First-principles data

bare Cu(111), N atom (bonded to 2 C, and to Cu of the surface) of intact adsorbed imidazole, coverage 1.14 per nm²; PBEsol ΔSCF on r²SCAN+rVV10 geometries (remark: its lab check passed, but had no case like this; the hole is probably overscreened in this small cell); nitrogen 1s electron binding energy below the Fermi level after calibration against a single experimental peak 399.75 eV
m-HfO2, substitutional Be impurity at the Hf site, in its lowest form at each charge; DFT-r2SCAN (remark: not checked against measurements); lowest of the three principal elastic dipole components, charge -2, Fermi level pinned to the VBM (positive = lattice dilation) -2.4 eV; intermediate principal value of the elastic dipole tensor (positive = expansive) for charge state -2, Fermi level at the VBM 3.9 eV; maximum principal elastic dipole, charge -2, E_F − E_VBM = 0 (positive for expansion) 11.3 eV